Simulation summary

TiCl(OH)$_4$⁻ (aq), trigonal-bipyramidal geometry, singlet state by B3LYP-D4/C-PCM with no outer waters -> Ti–Cl bond length 2.628 angstrom, d$_{min}$(Ti–OH) 1.839 angstrom, longest Ti–O(hydroxide) bond length 1.864 angstrom